First-principles data

the sodium cadmium molybdenum fluoride NaCdMoF6 (space group #149) was studied in r²SCAN+U, where its volume equals 14 Å³/atom.